Ba3Mg2Cu2P4 (P-3m1)
functional: r2SCAN+D3(BJ)
calculated lowest direct bandgap: 1.048 eV

L12 Al3Y (Pm-3m)
functional: HSE12
frequency of the lowest Γ-point optical mode (negative values denote imaginary frequencies): 182.1 1/cm